DFT results

Crystal & Space group & Case & Functional & Remark & Result \\
\hline
zinc-blende CdTe & F-43m, #216 & Os_Cd, net spin 1 μB at charge +1 and 2 μB at charge 0 & HSE06 & the spin is unsure; such values missed their lab check & emission width at 0 K (electron capture at charge +1) 0.11 eV; emission width at 0 K (hole capture at charge 0) 0.10 eV \\
monoclinic HfO2 & P21/c & W on Hf's site next to a vacancy of O, on the O site with 3 Hf neighbours at a mean 2.08 Å, net spin 2 μB at charge -2 and 1 μB at charge -3 & HSE06 & the spin is unsure; the host also self-traps holes; such values missed their lab check & emission width at 0 K (hole capture at charge -3) 0.45 eV \\
ZnTe & F-43m & Co on Zn's site, net spin 3 μB at charge 0 and 2 μB at charge -1 & HISS & such values missed their lab check & emission width at 0 K (electron capture at charge 0) 0.11 eV; emission width at 0 K (hole capture at charge -1) 0.12 eV \\
C-type O3Y2 & - & Sn_Y, on the Y site with 6 O neighbours at a mean 2.28 Å, net spin 1 μB at charge -2 and 0 μB at charge -3 & HISS & one charge is never the lowest (negative U); the host also self-traps holes; such values missed their lab check & emission width at 0 K (hole capture at charge -3) 0.49 eV \\
alpha-Al2O3 & R-3c & Te on O's site, net spin 1 μB at charge +1 and 0 μB at charge 0 & r²SCAN & such values missed their lab check & emission width at 0 K (electron capture at charge +1) 0.66 eV; emission width at 0 K (hole capture at charge 0) 0.61 eV \\
rutile O2Ti & - & Ru_Ti, net spin 2 μB at charge 0 and 1 μB at charge -1 & r²SCAN & depends on the cell's size; the host also self-traps holes; such values missed their lab check & emission width at 0 K (hole capture at charge -1) 0.46 eV \\
beta-CSi & - & Cu_Si, net spin 2 μB at charge -1 and 1 μB at charge -2 & DD-r²SCAN & the spin is unsure; such values missed their lab check & emission width at 0 K (hole capture at charge -2) 0.33 eV \\
GaInO4Zn & P2/m, #10 & Hf_In-O_i associate, with its cations ordered, on the In site with 6 O neighbours at a mean 2.19 Å, net spin 1 μB at charge 0 and 0 μB at charge -1 & HISS & one charge is never the lowest (negative U); such values missed their lab check & emission width at 0 K (hole capture at charge -1) 0.50 eV \\